Formula  Space group  Method  Remark  Energy of mixing from Ag2HgGeS4 and Ag2HgGeTe4 in the I-42m structure [meV/atom]
Ag2HgGeTe2S2  C2  PBEsol+D3(BJ)  doubtful: it includes the strain energy of another functional's geometry  5.189